DFT results

crystal; case; functional; remark; initial-state part of BE(W 4f7/2) − BE(4f7/2 of W bonded to 6 F in WF6 gas) [eV]
clean (100)-oriented MgO surface; "W atom (in F5W; bonded to 5 F, and to 2 O of the surface) of the adsorbed product of the step WF6 → WF5* + F*, adsorbed at an areal density of 0.71/nm²"; r2SCAN ΔSCF on r2SCAN+rVV10 geometries; "not checked against measurements; the product may have lower forms; less sure for a transition metal in a compound"; -3.37